{"formula": "Fe3Al", "sg": "Fm-3m", "case": "+2% biaxial strain in the (001) plane", "xc": "r2SCAN+SOC", "calculated VBM–CBM gap [eV]": 0.00, "experiment": "unstrained Fe3Al (Fm-3m): band gap = 0 eV (metallic, no gap)"}
{"formula": "monoclinic In2AlP2As", "sg": "#8", "case": "pressure: 2 GPa", "xc": "TASK", "calculated VBM–CBM gap [eV]": 2.06}
{"formula": "hexagonal strontium lithium antimonide (SrLiSb)", "sg": "#187", "xc": "GW (G0W0 from r2SCAN)", "calculated direct band gap [eV]": 1.870}
{"formula": "rhombohedral ScSbNi2O6", "sg": "#146", "case": "biaxially strained by -1.5% in the (11-20) plane", "xc": "DFT-HSE06", "remark": "not the ground state", "calculated VBM–CBM gap [eV]": 4.25}
{"formula": "tetragonal Al3PAs2", "sg": "#119", "case": "(001) plane strained biaxially by +2%, remaining dimensions unchanged", "xc": "DFT-HSE06", "calculated VBM–CBM gap [eV]": 2.11}
{"formula": "InAlPAs", "sg": "Pmm2", "case": "+1.5% uniaxial strain along [001], other dimensions held", "xc": "DFT-r2SCAN", "remark": "without LO-TO splitting", "highest phonon wavenumber at q = 0 (without LO–TO splitting) [1/cm]": 409}
{"formula": "tetragonal yttrium nickel silicide (YNi2Si2)", "sg": "#139", "xc": "DFT-PBEsol", "formation energy per atom [eV/atom]": -0.93}
{"formula": "tetragonal magnesium gallium selenide", "sg": "#111", "xc": "PBEsol+D3(BJ)", "conduction-band effective mass [m_0]": 0.17}
{"formula": "triclinic silver tin fluoride (AgSnF6)", "sg": "#2", "case": "biaxially strained by -1.5% in the (001) plane", "xc": "LAK", "mean density of states in a window of roughly ±0.2 eV centred on EF [states/eV per atom]": 0.615}
{"formula": "Ru2CuAl3", "sg": "Cmmm", "xc": "r2SCAN+rVV10", "V/N [Å^3/atom]": 13.0}
{"formula": "cubic calcium zirconium hydride (CaZrH6)", "sg": "#225", "xc": "DFT-r2SCAN", "V/N [Å^3/atom]": 17.9}
{"formula": "cubic TaMo7 intermetallic", "sg": "#229", "xc": "EAM (force field)", "V/N [Å^3/atom]": 15.8}